DFT results

PBEsol (partly with r2SCAN force constants) + T-matrix and Boltzmann transport run on 4H-SiC in #186, Pb incorporated on the C sublattice, 4H polytype, hexagonal (h) C site, neutral, 1e20 defects/cm³, averaged over directions (remark: the same calculation in r2SCAN missed its lab check; from a small supercell, whose images affect the defect strongly) finished: lattice thermal conductivity at 300 K (with only the defect's mass change) = 122 W/(m K), lattice thermal conductivity at 300 K (with only the defect's force-constant change) = 252 W/(m K)